- one H2 molecule on free-standing monolayer 1H-MoSe2 with O in place of one Se of the upper face: HSE06-D3(BJ) on r²SCAN+rVV10 geometries (remark: r2SCAN+rVV10 missed its lab check on the few such cases measured) adsorption energy (in its physisorption well on the upper side, negative if bound) -0.125 eV
- clean GaAs(110), reaction As4(g) → As4* (adsorption of a growth species), 1.35 nm² cell: RPBE//r²SCAN+rVV10 (remark: not checked against measurements) adsorption energy (negative if bound) 0.17 eV
- one N2 molecule on free-standing monolayer h-BN with a triangular 16-atom hole (ten B and six N) whose 12 rim atoms are replaced by O, relaxed defect asymmetric between its two sides, one designated the upper: HSE06-D3(BJ) on r²SCAN+rVV10 geometries (remark: r2SCAN+rVV10 missed its lab check on the few such cases measured) adsorption energy (in its physisorption well on the way in from above, negative if bound) -0.115 eV
- surface-bound atomic silicon on copper (110), 1.8 × 10¹⁴ Si atoms/cm², lowest-energy position: RPBE on rescaled rev-vdW-DF2 geometries (remark: the same calculation in rev-vdW-DF2 missed its lab check on pure metals) adsorption energy (Si taken from solid Si, negative if exothermic) -0.17 eV
- atomic N on the FM Ni(111) surface, 2.1 × 10¹⁴ N atoms/cm², lowest-energy position: r²SCAN+rVV10 on rescaled rev-vdW-DF2 geometries (remark: the same calculation in rev-vdW-DF2 missed its lab check on pure metals) adsorption energy (N taken from gaseous NH3 minus 3/2 H2, negative if exothermic) 0.80 eV
- one H2 molecule on free-standing monolayer 1H-WS2 with a vacancy of one W and three of its S neighbours (cut from the upper face): HSE06-D3(BJ) on r²SCAN+rVV10 geometries (remark: r2SCAN+rVV10 missed its lab check on the few such cases measured; the defect has reconstructed, with an atom moved to another site; the molecule can also react with the sheet) adsorption energy (in its physisorption well on the upper side, negative if bound) -0.099 eV
- S adatom on the stepped Mo(321) surface, 1.8 × 10¹⁴ S atoms/cm², lowest-energy position: RPBE on rescaled rev-vdW-DF2 geometries (remark: the same calculation in rev-vdW-DF2 missed its lab check on pure metals) adsorption energy (S taken from gaseous H2S minus H2, negative if exothermic) -2.38 eV
- slab of InP(001)-2×2 with an adlayer of H atoms, reaction Sb2(g) → Sb2* (adsorption of a growth species), single H on every dimer, 1.39 nm² surface cell: rev-vdW-DF2//r²SCAN+rVV10 (remark: not checked against measurements) adsorption energy (negative if bound) -1.20 eV
- atomic C on the N-terminated ε-TaN(10-11) surface, 1.2 × 10¹⁴ C atoms/cm², lowest-energy position: RPBE on rescaled rev-vdW-DF2 geometries (remark: the same calculation in rev-vdW-DF2 missed its lab check on pure metals) adsorption energy (C taken from gaseous CH4 minus 2 H2, negative if exothermic) 2.12 eV
- surface-bound atomic hydrogen on ruthenium (10-11), 1.5 × 10¹⁴ H atoms/cm², lowest-energy position: BEEF-vdW on rescaled rev-vdW-DF2 geometries (remark: the same calculation in rev-vdW-DF2 missed its lab check on pure metals) adsorption energy (H taken from gaseous ½ H2, negative if exothermic) -0.43 eV
- S adatom on the mixed Si/Ti-terminated TiSi(210) surface, axes b < c < a, 1.0 S atoms/nm², most stable site: RPBE on rescaled rev-vdW-DF2 geometries (remark: the same calculation in rev-vdW-DF2 missed its lab check on pure metals) adsorption energy (S taken from gaseous H2S minus H2, negative if exothermic) -1.57 eV
- clean InAs(001)-β2(2×4), reaction GaCl(g) → GaCl* (adsorption of a growth species), 2.96 nm² supercell: r²SCAN+rVV10 (remark: not checked against measurements) adsorption energy (negative if bound) -1.51 eV